First-principles data

1. D019 MoIr3, r2SCAN-optimized geometry: r2SCAN (ρ₀λ)_a, constant mean free path 9.60 ×10⁻¹⁶ Ω m², ρλ along the c axis at constant λ 8.44 ×10⁻¹⁶ Ω m², resistivity times electron mean free path (same λ for all states, from the directional mean of the conductivity) 9.18 ×10⁻¹⁶ Ω m²
2. Ag in No. 225, substitutional iron (Fe_Ag): PBEsol (remark: this method missed its lab check) change in defect formation energy at -1.5% volumetric strain under hydrostatic deformation -44 meV, change in defect formation energy at +1.5% volumetric strain under hydrostatic deformation 41 meV, formation energy shift under -2% in-plane biaxial strain on (111) -69 meV, formation energy shift under +2% in-plane biaxial strain on (111) 62 meV, strain-induced shift in formation energy, uniaxial stress along [100], ε = -1% -5 meV, strain-induced shift in formation energy, uniaxial stress along [100], ε = +1% 4 meV
3. unmodified tungsten (110), ordered monolayer of the sulfonic acid C12H26O3S (R-SO3H → RSO3* + ½ H2, R = dodecyl), 1-molecule cell, 4.72 molecules/nm²: BEEF-vdW on rev-vdW-DF2 geometries (remark: not checked against measurements) reaction energy per molecule relative to the uncoated surface and gas-phase molecules (negative = favorable) -2.83 eV, φ (uncoated substrate) 5.07 eV
4. Ga-Zn-O in the amorphous phase (Ga:Zn at. ratio 1:5), O atom (bonded to 4 Zn; 3.57 Å from the defect) (the higher in coupling of 2 such) at an O vacancy (charge 0; the missing O was bonded to 4 Zn; nearest metals Zn at 1.5 Å, Zn at 1.7 Å, Zn at 2.0 Å, Zn at 2.1 Å and Zn at 2.8 Å): HSE06 on r²SCAN geometries (remark: such values missed their lab check; a learned potential made the glass) ¹⁷O QCC (C_Q) 0.91 MHz
5. initially bare Cu(111), then modified (added F: 4.6 per nm²), recoil ejection of CuF from the surface, kick along the outward normal to the group CuF as a whole with ligands that it shared with its neighbours, which has 9 Cu-Cu and 2 F-Cu bonds to the surface and whose Cu lies 1.45 Å below the highest atom, 0.66 nm² cell at 0 K, one trajectory after a recoil of 5.387 eV: r²SCAN molecular dynamics (remark: may be off, as the trajectory didn't conserve energy well) out-of-plane translational kinetic energy of the CuF group at time 155.03 fs 0.87 eV
6. Cl-transfer step from adsorbed BHCl to the Co(0001) surface, BHCl* → BH* + Cl*: r²SCAN+rVV10//rev-vdW-DF2 (remark: the same calculation in rev-vdW-DF2 missed its lab check) energy barrier for the surface reaction from the adsorbed initial state 0.35 eV
7. atomic N adsorbed on clean Al(111), surface coverage 0.91 /nm²: RPBE (remark: the same calculation in r2SCAN+rVV10 missed its lab check) energy of adsorption, negative when adsorption is favorable -6.08 eV, adsorption energy per half N2 molecule consumed, free N2 as reference -1.01 eV
8. H interstitial near the interface of fully strained Al0.5Ga0.5N on GaN(0001), 2.4 Å into the Al0.5Ga0.5N from interface 1, the Ga face, (0001), of GaN against Al0.5Ga0.5N, bonded to 1 N at charge +1, bonded to 2 Al + 1 Ga at charge -1: HISS (remark: one site in one model; shallow levels aren't counted; its depth differs with its charge) stable charge state q at EF = EV (GaN) 1 e, equilibrium charge state with EF at the conduction band edge of GaN -1 e
9. H-terminated Si(100)-(2×1) (one H per dimer atom), ordered monolayer of the alkene C4H8 (Si-H* + R-CH=CH2 → Si-CH2CH2R*, R = ethyl), 2-molecule cell, 3.38 molecules/nm²: optB88-vdW on rev-vdW-DF2 geometries (remark: not checked against measurements) reaction energy per molecule relative to the uncoated surface and gas-phase molecules (negative = favorable) -1.62 eV
10. gaseous RuF2(NH2), name: amidodifluororuthenium: ωB97M-V//ωB97X-D3(BJ) (remark: not checked against measurements; a ground state's spin is unsure) vertical ionization potential 9.21 eV, adiabatic ionisation energy 8.95 eV, VEA 1.33 eV, electron affinity E(optimized neutral) − E(optimized anion) 2.01 eV
11. monoclinic HfO2, oxygen vacancy next to an oxygen vacancy (V_O–V_O), charge +1, spin 1/2, on the O site with 4 Hf at a mean 2.20 Å and the O site with 3 Hf at a mean 2.08 Å, about C1 symmetry, nucleus: Hf with 7 O at 2.04 to 2.25 Å, 3.39 Å from the atom with the most spin: HSE06 (remark: hardly checked against measurements for such a metal; the orbital term is left out, and may be large; the isotropic part lacks core polarization) isotropic component of the ¹⁷⁷Hf hyperfine tensor 10.7 MHz, ¹⁷⁷Hf dipolar HFC A_dip (A∥ = A_iso + 2A_dip) 0.29 MHz
12. vapor-phase oxidative addition (OA) step MoI4 + NH3 → MoH(NH2)I4: transition-state theory with Eckart tunneling on CCSD(T)//ωB97X-D3(BJ) (remark: the same calculation in ωB97M-V missed its lab check on rates; needs a change of spin, so may be far slower; may be far slower at low pressure; its basis overbinds saddles with such heavy atoms, so the barrier is probably too low) base-10 logarithm of the bimolecular rate constant in cm³ molecule⁻¹ s⁻¹ for the singlet path at 100 °C in the high-pressure limit -32.8, base-10 logarithm of the bimolecular rate constant in cm³ molecule⁻¹ s⁻¹ for the singlet path at 200 °C in the high-pressure limit -28.7, base-10 logarithm of the bimolecular rate constant in cm³ molecule⁻¹ s⁻¹ for the singlet path at 300 °C in the high-pressure limit -26.0, base-10 logarithm of the bimolecular rate constant in cm³ molecule⁻¹ s⁻¹ for the singlet path at 400 °C in the high-pressure limit -24.0
13. O vacancy near the interface of HfO2/SiO2 on the (001) surface of Si, 2.6 Å into the amorphous SiO2 from interface 4, the lower (001) face of Si against SiO2, at a site bonded to 2 Si, Fermi level at the VBM of Si, against O2 molecules: r2SCAN (remark: one site in one model; not converged with the cell's size; not checked against measurements) defect formation energy in charge state +1 6.87 eV
14. a-InGaZnO (In:Ga:Zn = 2:1:1), O atom (bonded to 1 In and 2 Ga; 3.19 Å from the defect) at interstitial H (charge -1; as H on metal; nearest metals Zn at 1.7 Å, Zn at 1.8 Å, In at 2.1 Å, In at 3.1 Å and In at 3.3 Å): HSE06 on r²SCAN geometries (remark: such values missed their lab check; a learned potential made the glass; usually not the lowest form at this charge) ¹⁷O QCC (C_Q) 5.21 MHz
15. gas-phase reaction H2O + Si(OH)3(Si(OH)3) → SiH(OH)3 + Si(OH)4, second reactant: a molecular model of an oxygen vacancy, which is an Si-Si bond; surface modeled: silica: ωB97M-V//ωB97X-D3(BJ) (remark: not checked against measurements) enthalpy of activation at 298 K (singlet pathway, from separated reactants) 114.8 kJ/mol
16. fluorite-type CoSi2 in Fm-3m, Pt on Co's site: PBEsol (remark: not checked against measurements) change in defect formation energy at -1.5% volumetric strain under hydrostatic deformation 168 meV, change in defect formation energy at +1.5% volumetric strain under hydrostatic deformation -160 meV, formation energy shift under -2% in-plane biaxial strain on (001) 163 meV, formation energy shift under +2% in-plane biaxial strain on (001) -182 meV, strain-induced shift in formation energy, uniaxial stress along [100], ε = -1% 25 meV, strain-induced shift in formation energy, uniaxial stress along [100], ε = +1% -28 meV